First-principles data

monoclinic Ca4Rh4SnSi2GeN4 [Pm, monoclinic] was studied in r2SCAN, where its ΔE_f equals -0.9 eV atom⁻¹.

Within PET-OMat-S (machine-learned potential), cubic Pt2In3Ga [Pn-3m, cubic] is found to have a ΔE_f of -0.5 eV atom⁻¹.